First-principles data

a-SiO₂ slab with 4.1 surface OH per nm², reaction O-H* + MoF6 → O-MoF5* + HF at a full inhibitor layer of trimethoxy(propyl)silane (bound by Si(nPr)(OMe)3 + H* → SiC5H13O2* + CH4O; 2.8 per nm²), less one molecule per cell,, 1.45 nm² cell, gas at 10 Pa by transition-state theory on r2SCAN+rVV10 (remark: not checked against measurements; one patch of a glass that a learned potential made; the slab has a lower form; with estimated vibrations) → activation energy of the reaction from the adsorbed state, from the local Arrhenius slope at 400 °C 0.83 eV, log10 of the pre-exponential factor for the reaction from the adsorbed state in s⁻¹ at 400 °C 11.1, log10[k(400 °C)/s⁻¹] for the adsorbed precursor state reacting 4.9, log10 kr (reverse reaction, kr in s⁻¹) at 400 °C 9.4, log10 of the reaction probability at 400 °C -7.2
bare Cu(111), reaction HfCp(NMe2)3 → C11H22HfN3* + H* (by C-H scission; HfCp(NMe2)3 = (cyclopentadienyl)tris(dimethylamido)hafnium) at a full inhibitor layer of 2,2,6,6-tetramethyl-3,5-heptanedione (enol) (bound by Hthd → C11H19O2* + ½ H2; 1.3 per nm²), 1.48 nm² cell, gas at 10 Pa by transition-state theory on rev-vdW-DF2//r2SCAN+rVV10 (remark: not checked against measurements; the inhibitors move aside, over an unknown barrier; with estimated vibrations) → activation energy of the reaction from the adsorbed state, from the local Arrhenius slope at 250 °C 0.93 eV, log10[k(250 °C)/s⁻¹] for the adsorbed precursor state reacting 3.8, log10 of the reaction probability at 250 °C -8.9
bare Ru(0001) surface, reaction Ru(tmm)(CO)3 → C7H5O3Ru* + H* (by C-H scission; Ru(tmm)(CO)3 = tricarbonyl(trimethylenemethane)ruthenium) at a full inhibitor layer of ethanethiol (bound by EtSH → C2H5S* + ½ H2; 6.3 per nm²), less one molecule per cell,, 1.57 nm² cell, gas at 10 Pa by transition-state theory on rev-vdW-DF2//r2SCAN+rVV10 (remark: not checked against measurements; an unconfirmed saddle; the inhibitors move aside, over an unknown barrier; with estimated vibrations) → activation energy of the reaction from the adsorbed state, from the local Arrhenius slope at 250 °C 2.08 eV, log10[k(250 °C)/s⁻¹] for the adsorbed precursor state reacting -7.6, log10 kr (reverse reaction, kr in s⁻¹) at 250 °C 2.1, log10 of the reaction probability at 250 °C -22.5
bare W(110) surface, reaction MoO2(acac)2 → C10H13MoO6* + H* (by C-H scission; MoO2(acac)2 = bis(acetylacetonato)dioxomolybdenum) at a full inhibitor layer of aniline (bound by aniline → C6H6N* + ½ H2; 2.0 per nm²), 1.48 nm² cell, gas at 10 Pa by transition-state theory on rev-vdW-DF2//r2SCAN+rVV10 (remark: not checked against measurements; with estimated vibrations) → activation energy of the reaction from the adsorbed state, from the local Arrhenius slope at 250 °C 1.87 eV, log10[k(250 °C)/s⁻¹] for the adsorbed precursor state reacting -4.9, log10 kr (reverse reaction, kr in s⁻¹) at 250 °C 1.4, log10 of the reaction probability at 250 °C 0.0
amorphous Si3N4 with 4.3 NH2 and 4.3 NH per nm², reaction WF6 → WF5* + F* (opening one of the surface's Si-N bonds), 1.16 nm² cell, gas at 10 Pa by transition-state theory on rev-vdW-DF2//r2SCAN+rVV10 (remark: this method missed its lab check on sticking probabilities; a higher saddle may lie on the way; an unconfirmed saddle; its edge-sharing tetrahedra may be unusually reactive; one patch of a glass that a learned potential made; the adsorbed molecule has a nearly broken bond; the slab has a lower form; with estimated vibrations) → activation energy of the reaction from the adsorbed state, from the local Arrhenius slope at 250 °C 0.72 eV, log10[k(250 °C)/s⁻¹] for the adsorbed precursor state reacting 9.0, log10 of the forward rate per site in s⁻¹ at 250 °C, ignoring the reverse reaction 2.9
a-Al₂O₃ slab with 7.2 surface OH per nm², reaction O-H* + BCl3 → O-BCl2* + HCl, 1.11 nm² cell, gas at 10 Pa by transition-state theory on optB88-vdW//r2SCAN+rVV10 (remark: r2SCAN+rVV10 missed its lab check on sticking probabilities; a lower path may exist; includes a surface proton's move; one patch of a glass that a learned potential made; other bonds change too; the saddle may be that of another motion; the slab has a lower form; with estimated vibrations) → activation energy of the reaction from the adsorbed state, from the local Arrhenius slope at 250 °C 0.66 eV, log10[k(250 °C)/s⁻¹] for the adsorbed precursor state reacting 7.0
bare TiN(100), reaction Ru(tmm)(CO)3 → Ru(tmm)(CO)2* + CO* (Ru(tmm)(CO)3 = tricarbonyl(trimethylenemethane)ruthenium) at a full inhibitor layer of acetylacetone (enol) (bound by Hacac → C5H7O2* + ½ H2; 3.4 per nm²), 1.78 nm² cell, gas at 10 Pa by transition-state theory on optB88-vdW//r2SCAN+rVV10 (remark: not checked against measurements; from a constrained structure, not a true saddle; its electronic state is in doubt; with estimated vibrations) → activation energy of the reaction from the adsorbed state, from the local Arrhenius slope at 250 °C 3.31 eV, log10[k(250 °C)/s⁻¹] for the adsorbed precursor state reacting -20.6
a-HfO₂ slab with 6.7 surface OH per nm², reaction [C5H7O2]* + Ru(tmm)(CO)3 → [C5H7O2]Ru(tmm)(CO)2* + CO (Ru(tmm)(CO)3 = tricarbonyl(trimethylenemethane)ruthenium) at a full inhibitor layer of acetylacetone (enol) (bound by Hacac + OH* → C5H7O2* + H2O; 3.3 per nm²), 1.19 nm² cell, gas at 10 Pa by transition-state theory on rev-vdW-DF2//r2SCAN+rVV10 (remark: not checked against measurements; one patch of a glass that a learned potential made; with estimated vibrations) → activation energy of the reaction from the adsorbed state, from the local Arrhenius slope at 250 °C 2.31 eV, log10[k(250 °C)/s⁻¹] for the adsorbed precursor state reacting -9.1, log10 kr (reverse reaction, kr in s⁻¹) at 250 °C 8.8, log10 of the reaction probability at 250 °C -23.2